[DFT (r2SCAN)] GaSr₃Na₃As₄ in P6₃mc, hexagonal: K_0 = 36 GPa
[DFT (r2SCAN)] Mo₂TaTi₂ in R3̄m, rhombohedral: K_0 = 184 GPa
[DFT (r2SCAN)] CuPrSe₂ in P2₁/c, monoclinic: K_0 = 66 GPa
[DFT-PBEsol] Pd₅Ti₃ in P4/mmm, tetragonal: K_0 = 184 GPa
[DFT (r2SCAN)] Rh₄SrAs₃ in P4/mmm, tetragonal: K_0 = 108 GPa
[DFT (r2SCAN)] ScPuB₄ in P6/mmm, hexagonal: K_0 = 168 GPa
[r2SCAN+rVV10] Al₈Pd₄Y in I4/mmm, tetragonal: K_0 = 136 GPa
[DFT (r2SCAN)] Ga₃La₄Ge in Pmm2, orthorhombic: K_0 = 53 GPa